| Crystal | Symmetry | Case | Method | Remark | Surface energy [J/m2] |
|---|---|---|---|---|---|
| monoclinic Co3Ni2O8 (100) surface | C2/m | slab thickness = 8.9 Å | r2SCAN+rVV10 | doubtful: it includes the strain energy of another functional's geometry | 1.18 |